First-principles data

Arsenic on the sulfur site in Ag3BrS [R3, rhombohedral] (1/7 substitution) was studied in GGA-PBEsol, where its substitution energy equals 1.34 eV. Tantalum on the hafnium site in Hf-Ni compound HfNi3 [P63/mmc, hexagonal] (1/6 substitution) was studied in PET-OMat-S (machine-learned potential), where its substitution energy equals 0.63 eV. Within SevenNet-l3i5 (machine-learned potential), chlorine on the sulfur site in Pb3S2Se [I4/mmm, tetragonal] (1/10 substitution) is found to have a substitution energy of -0.77 eV. Within SevenNet-0 (machine-learned potential), iron on the gallium site (site 1 of 3) in indium gallium nitride (InGaN2) [Cm, monoclinic] (1/9 substitution) is found to have a substitution energy of 1.88 eV. Within PET-OMat-S (machine-learned potential), Si substituting for P (site 2 of 2) in Ga3P2As [P3m1] (1 in 8) is found to have a substitution energy of 1.37 eV. Te substituting for Sb (site 3 of 5) in Ga3Al3AsSb5 [P1] (1 in 10) was studied in DFT-LDA (remark: doubtful), where its substitution energy equals 0.02 eV. Within PET-OMat-S (machine-learned potential), P substituting for Si (site 2 of 2) in 4H-SiC [P63mc] (1 in 16) is found to have a substitution energy of 0.89 eV. Within GGA-PBEsol, oxygen on the nitrogen site (site 5 of 5) in CN5Ta4W2 [Pm, monoclinic] (1/10 substitution) is found to have a substitution energy of -0.64 eV. Within MACE-MPA-0 (machine-learned potential), silicon on the carbon site (site 2 of 3) in tantalum niobium carbide (Ta4NbC5) [R-3m, rhombohedral] (1/20 substitution) is found to have a substitution energy of 2.82 eV. Ge substituting for As in omeiite (OsAs2) [Pnnm] (1 in 16) was studied in PET-OMat-S+D3(BJ) (machine-learned potential), where its substitution energy equals 0.54 eV. Within MACE-MPA-0 (machine-learned potential), B substituting for Si in GeSiO4 [Cmmm] (1 in 4) is found to have a substitution energy of 4.35 eV. Within GGA-PBE, titanium on the tantalum site in CNNbTa [P3m1, trigonal] (1/9 substitution) is found to have a substitution energy of -0.74 eV. Within r2SCAN+rVV10, iron on the molybdenum site in 2H-MoS2 ((0001)-oriented, in-plane biaxial strain of +0.75%, 1 of 8 sites doped) is found to have a substitution energy of 3.25 eV. Mn substituting for Sc (site 3 of 3) in Sc7AlN8 [Cmmm] (1 in 14) was studied in GGA-PBE (remark: doubtful: it includes the strain energy of another functional's geometry), where its substitution energy equals 3.60 eV. Within r²SCAN, Ge substituting for B (next to 1 N) in B2NP [R3m] (1 in 26) is found to have a substitution energy of 5.99 eV. Within rev-vdW-DF2, Zn substituting for Al (site 2 of 5) in WCrAl10 [P312] (1 in 30) (remark: doubtful: it includes the strain energy of another functional's geometry) is found to have a substitution energy of 0.59 eV. Silicon on the antimony site in As2In3Sb [P3m1, trigonal] (1/4 substitution) was studied in GGA-PBEsol, where its substitution energy equals 0.81 eV. Sb substituting for Bi (site 2 of 3) in nevskite (BiSe) [P-3m1] (1 in 18) was studied in DFT-LDA (remark: doubtful: it includes the strain energy of another functional's geometry), where its substitution energy equals 0.28 eV. Cadmium on the indium site in thallium indium phosphide (TlInP2) [Cm, monoclinic] (in-plane biaxial strain of -2%, (11-20) orientation (pseudocubic {110}), 1-in-9 substitution) was studied in WC (remark: doubtful: it includes the strain energy of another functional's geometry), where its substitution energy equals 0.87 eV. Indium on the lithium site in Li-Au-Sn compound LiAuSn2 [P-3m1, trigonal] (1/9 substitution) was studied in PET-OMat-S (machine-learned potential), where its substitution energy equals 0.79 eV. P substituting for C in Zr2CS MAX phase [P63/mmc] (1 in 8) was studied in r²SCAN, where its substitution energy equals 0.31 eV. Antimony on the selenium site in platinum selenide (PtSe) [P42/mmc, tetragonal] (1/16 substitution) was studied in PET-OMat-S (machine-learned potential), where its substitution energy equals 0.75 eV. Zirconium on the lanthanum site in La-Bi compound LaBi2 [Cmce, orthorhombic] (1/8 substitution) was studied in r²SCAN (remark: doubtful: it includes the strain energy of another functional's geometry), where its substitution energy equals 1.97 eV. Within GGA-PBEsol, zinc on the aluminum site (site 1 of 2) in aluminum tantalum niobium oxide (Al2TaNbO8) [Cm, monoclinic] (1/6 substitution) is found to have a substitution energy of 6.17 eV.